First-principles data

clean Ir(111), band of the symmetric Mo-F stretch of F bonded to Mo (one mode per cell) at the reacting site after the step MoF6 → MoF5* + F*, 1.0 nm² surface cell by rev-vdW-DF2 (remark: not checked against measurements; the product may have lower forms) -> infrared band strength per cell for out-of-plane polarisation 83 km/mol